DFT results

At the r²SCAN level, ScNb₂C₃ in Pnma, No. 62 shows a ΔEf of -0.74 eV per atom.
According to r²SCAN, Mg₃Nb₂O₈ in C2/m, No. 12 has a κL along the highest-κ direction at room temperature (r2SCAN, BTE) of 11.59 W/m·K and an increase in κL from natural abundance to isotopically pure at room temperature in r2SCAN of 0.59 %.
At the r²SCAN+rVV10 level, Na5Sn2 in R-3m shows a theoretical density of 3.16 g cm⁻³, an energy relative to competing phases of -2 meV per atom, an E_coh of 2.04 eV per atom and a N(EF) of 0.25 per eV per atom.
At the the Boltzmann equation for a metal (r²SCAN, scaled by Ziman's formula, with PBEsol's spin-orbit correction) level, Zr₁₀RhSb₅ in I422, No. 97 shows an electrical resistivity due to phonon scattering at 77 K in the Ziman approximation, using r2SCAN with any correction for spin-orbit interaction of 23.26 μΩ·cm.
According to HSE, Cu₃ZnV₄O₁₄ in P1, No. 1 (remark: without scattering by spins) has a κL along a at room temperature (HSE06, BTE) of 1.73 W/m·K, a lattice contribution to the thermal conductivity along b at room temperature (Boltzmann transport, HSE06 hybrid functional) of 1.63 W/m·K, a κL,c (300 K, BTE, HSE06) of 2.29 W/m·K, an isotropic average of κl at room temperature in the absence of isotopic disorder (HSE06 Boltzmann transport calculation) of 1.79 W/m·K and a lattice thermal conductivity (LTC) along the highest-LTC direction, HSE06-BTE, 300 K of 2.31 W/m·K.
According to r²SCAN+rVV10, with HSE06's ε∞, Zn₃MnSe₄ in P4̄3m, No. 215 has a static dielectric constant of 8.7.
At the G0W0 from r²SCAN level, MgIn₂GeN₄ in I4̄2m, No. 121 shows a calculated minimum direct gap minus fundamental gap from G0W0, excluding exciton binding of 0.00 eV.
At the r²SCAN level, Lu₂AsTe in R3̄m, No. 166 shows a ΔEf of -1.56 eV per atom.